Calculated properties

Y2S2Te [Immm] / PBEsol (remark: without LO-TO splitting) / top optical phonon 306 cm-1
ordered AlP0.25As0.25Sb0.5 [Pmm2, #25] / PBEsol+D4+SOC (remark: without LO-TO splitting) / top optical phonon 397 cm-1
SnAg2Se3 [Imm2, #44] / MS-B86bl / density of states within about 0.2 eV of the Fermi level 0.092 states/eV per atom
TiRhCuGa [F-43m], +1.2% biaxial strain in the (111) plane / r²SCAN / lattice constant a 6.073 Å / density 8.428 g/cm³ / mean distance to the nearest neighbour 2.579 Å / shortest distance from Ga to its first shell of neighbours 2.568 Å / longest distance from Ga to its first shell of neighbours 2.650 Å / strain normal to the (111) plane -0.958 %